We ran harmonic transition-state theory on rev-vdW-DF2 on the reaction Ir(MeCp)* → Ir(cyclo[C(CH2)CHCHCHCH])* + H* on Ir(211) (remark: this method missed its lab check on barriers) and found that its log10 of the forward rate constant in s⁻¹ at 200 °C is 7.3, its log10 of the forward rate constant in s⁻¹ at 300 °C is 8.2, its log10 of the forward rate constant in s⁻¹ at 400 °C is 8.8 and its log₁₀(k_−1/s⁻¹), reverse step, per site with θ = 1 for each reacting adsorbate, T = 300 °C is -0.1.

When the gas-phase electron-impact dissociative ionization e + TaOBr → TaO⁺ + Br + 2e is calculated with ωB97M-V//ωB97X-D3(BJ) (remark: not checked against measurements; a ground state's spin is unsure), the 0 K thermochemical limit for the reaction is 11.61 eV.

When H2 adsorbed on β-Si3N4(0001) with 6.0 OH and 6.0 NH per nm², carrying the product of Mo(CO)6 → Mo(CO)5* + CO (lateral cell area: 1.50 nm²) is calculated with transition-state theory on HSE06-D3(BJ)//r²SCAN+rVV10 (remark: not checked against measurements; the slab has a lower form), the log10 of the rate constant for non-dissociative desorption in s⁻¹ at 350 °C is 13.0 and the log10 of the rate constant for non-dissociative desorption in s⁻¹ at 450 °C is 13.0.

We ran hybrid DFT (HSE06) on a Ge dangling bond (backed by two O and one Ge) with added H near the interface of GeO2 on Ge(001) (model 2) (z = 1.2 Å into amorphous GeO2, with z = 0 at interface 1) (remark: one site in one model; a lower structure may be missing; not checked against measurements) and found that its E_bind of H (isolated-atom reference, positive = stable against loss of the atom), same charge 0 with and without the atom is 3.23 eV, its binding energy relative to an isolated H atom with the Fermi level at the Ge valence band maximum (positive = bound) is 2.61 eV, its binding energy E_b with respect to a free H atom (E_F at Ge mid-gap, E_b > 0 if bound) is 2.95 eV and its BE relative to gas-phase atomic H (E_C − E_F = 0 in Ge, positive = favorable binding) is 2.94 eV.

We ran ωB97M-V//r²SCAN+rVV10 on TiBr4 adsorbed on fluorinated α-Al2O3(0001), with 15.3 bridging F per nm² (coverage 0.73 per nm², intact) (remark: not checked against measurements) and found that its E_ad (negative values indicate attraction to the surface) is -0.42 eV.

We ran PBEsol ΔSCF on HSE06 geometries on an O atom (bonded to 2 Si at 1.61 to 1.65 Å with an angle of 135°; 3.3 Å from the defect's centre; 0.5 Å into the amorphous SiO2 from the interface) at a Si dangling bond (backed by three Si, a centre of the Pb family) (charge 0; spin moment 1 μB; 1.0 Å into the Si from the interface) in a stack of SiO2/Si(110) stack (remark: atoms' shifts narrowly missed their lab check; one small model of the interface) and found that its O 1s binding-energy shift excluding final-state screening, vs. the same atom with no defect is 0.01 eV and its contribution of final-state screening to the oxygen 1s XPS shift compared with the same atom without the defect is -0.03 eV.

When bond cleavage in MoO2(NH3)Br* yielding MoO2(NH3)* and Br* on the Mo/N-terminated (001) facet of β-phase Mo2N is calculated with harmonic transition-state theory on r²SCAN+rVV10//rev-vdW-DF2 (remark: the same calculation in rev-vdW-DF2 missed its lab check on barriers; the barrier may be too low, as DFT didn't follow the whole path), the log10 of the forward rate constant in s⁻¹ at 200 °C is 8.8, the log10 of the forward rate constant in s⁻¹ at 300 °C is 9.5, the log10 of the forward rate constant in s⁻¹ at 400 °C is 9.9 and the log₁₀(k_−1/s⁻¹), reverse step, per site with θ = 1 for each reacting adsorbate, T = 300 °C is 3.5.

We ran scalar-relativistic MP2 on a single gas-phase pair of neutral Cr and Sb atoms (lowest state found, head-on (180° c.m. scattering), c.m. energies) (remark: not checked against measurements) and found that its classical turning point at 1 eV is 2.018 Å, its classical turning point at 3 eV is 1.890 Å, its classical turning point at 10 eV is 1.670 Å, its classical turning point at 30 eV is 1.415 Å and its classical turning point at 100 eV is 1.124 Å.

We ran B2GP-PLYP-D3(BJ)//ωB97X-D3(BJ) on the gas-phase electron-impact dissociative ionization e + TiF2(OH)2 → TiF(OH)2⁺ + F + 2e (remark: not checked against measurements) and found that its 0 K thermochemical limit for the reaction is 13.64 eV.

We ran rev-vdW-DF2 on the reaction Co(Me-amd)2(g) + 2 SiH4(g) → CoSi2(s) + 2 CH3NC(CH3)NCH2(g) + 5 H2(g) (Me-amd: N,N'-dimethylacetamidinate) (remark: this method missed its lab check, putting depositions too far uphill) and found that its reaction energy (electronic) is -0.16 eV, its Gibbs reaction energy at 200 °C, all gases at 1 bar each is -2.73 eV, its Gibbs reaction energy at 300 °C, all gases at 1 bar each is -3.18 eV and its Gibbs reaction energy at 400 °C, all gases at 1 bar each is -3.64 eV.

When the reaction O-H* + Ru(EtCp)(dmpd) → O-Ru(dmpd)* + EtCpH (Ru(EtCp)(dmpd) = (2,4-dimethylpentadienyl)(ethylcyclopentadienyl)ruthenium) on Cu2O(100) slab with 5.6 bridge-bonded OH per nm² (native Cu oxide model) (1.43 nm² supercell, gas pressure 10 Pa) is calculated with transition-state theory on r²SCAN+rVV10 (remark: this method missed its lab check on sticking probabilities; a higher saddle may lie on the way; an upper limit; crowded by its periodic images; with estimated vibrations), the log10 of the net rate per site in s⁻¹ at 150 °C, ignoring competing reactions is -11.4, the log10 of the net rate per site in s⁻¹ at 250 °C, ignoring competing reactions is -9.2, the log10 of the net rate per site in s⁻¹ at 350 °C, ignoring competing reactions is -7.7 and the log10 of the net rate per site in s⁻¹ at 450 °C, ignoring competing reactions is -6.7.

We ran r²SCAN+rVV10 on the etch step (*Si)2(*SiBr)SiBr + HBr(g) → (*Si)2SiBr2 + *SiHBr (HBr breaking the Si-Si dimer bond) on dimer-reconstructed Si(100)-(2×1) surface with each dimer atom capped by one Br (lateral cell area of 1.18 nm²) and found that its zero-point vibrational energy correction to the barrier from the adsorbed state is -0.03 eV, its ZPVE correction to the saddle-point energy relative to isolated reactants is -0.01 eV, its zero-point energy correction to the pre-reaction adsorption energy is 0.02 eV and its zero-point vibrational energy correction to the reaction energy, separated reactants to product is 0.07 eV.

When the O-site F dopant in amorphous InGaZnO (In/Ga/Zn = 1/3/6) (oxygen position formerly bound to zinc at 1.92 and 1.97 Å, gallium at 2.03 Å and indium at 2.23 Å, Fermi level at the bottom of the conduction band, relative to half a molecule each of F2 and O2) is calculated with DFT (r2SCAN) (remark: a learned potential made the glass; not checked against measurements; one site in one model; the ion has left its site, so it's more like an interstitial near a neutral vacancy), the charged-state formation energy (q = -1) is 0.46 eV.

We ran DFT (r2SCAN) on the I2 stacking fault on (0001) in a random wurtzite Al0.917Y0.083N alloy (without segregation) (remark: this method missed its lab check) and found that its excess energy of the fault per unit area is 278 mJ/m².

We ran r²SCAN ΔSCF on r²SCAN+rVV10 geometries on an F atom (bonded to W, and to Mg of the surface; one of 4 alike) of intact adsorbed WF6 on bare MgO(100) surface (surface coverage 0.71 nm⁻²) (remark: not checked against measurements; a bond of the surface opens; less sure, as electrons probably drifted into a level that the hole pulls down) and found that its F 1s XPS chemical shift referenced to the F atom bonded to W in the free WF6 molecule is -2.89 eV and its screening term in ΔE_B(F 1s) relative to W-bound F in WF6(g) is -1.06 eV.

When Gd-doped wurtzite AlN with Gd on 33.3% of cation sites ((0001) film, +2% biaxial strain, one Al32Gd16N48 SQS, single-domain) is calculated with DFT (PBEsol) (remark: not checked against measurements), the elastic constant C11 is 222 GPa, the elastic constant C12 is 112 GPa, the elastic constant C13 is 110 GPa, the elastic constant C33 is 201 GPa and the elastic constant C44 is 76 GPa.